* bare Ru(0001) versus dried amorphous SiO2, with strained, exposed Si and 1.4 free OH per nm², initial uptake of tricarbonyl(trimethylenemethane)ruthenium after the inhibitor aniline (100 Pa; a layer with a one-molecule gap in each cell wherever it stays), P_prec = 10 Pa: transition-state theory on optB88-vdW//r2SCAN+rVV10 (no better than guessing on published processes) (remark: r2SCAN+rVV10 missed its lab check on sticking probabilities; first steps on ideal surfaces, not a film's selectivity; one patch of a glass that a learned potential made; the slab has a lower form; this approach missed its lab check on selectivity; uptake on Ru(0001) may be too high) log10 of the uptake rate on Ru(0001) over that on dried SiO2 (150 °C) 8.2, log10 of the uptake rate on Ru(0001) over that on dried SiO2 (250 °C) 8.4